First-principles data

## Nb$_{3}$Rh [Pm$\bar{3}$n]
LDA results
density of states within about 0.4 eV of the Fermi energy: 0.907 states/eV per atom

## GeHfTi [Ima2]
PET-OMat-S (machine-learned potential) results
B$_{0}$: 130 GPa